Calculated properties

Formula & Space group & Method & Result \\
\hline
Ra$_{2}$InO$_{3}$Cl & P4/nmm & r2SCAN & Cl quadrupolar coupling constant C$_{Q}$ (absolute value) 3.13 MHz; highest-frequency Cl NQR line 1.57 MHz \\
Ba2GeTe2F2 & P-4m2 & r2SCAN+rVV10 & Ge quadrupolar coupling constant C$_{Q}$ (absolute value) 5.39 MHz; highest-frequency Ge NQR line 0.898 MHz; V$_{zz}$ at the Te nucleus -24.6 ×10²¹ V/m²; η$_{Q}$(Te) 0.32 \\